Simulation summary

## an N vacancy near the interface of SiO2 on Si3N4, 6.2 Å into the amorphous Si3N4 from interface 2, at a site bonded to 3 Si
HISS results
remark: one site in one model; a nearby site is lower; a lower state of another sort isn't counted; the same calculation in HSE06 missed its lab check
transition level above valence band of amorphous Si3N4 (+1/0): 2.17 eV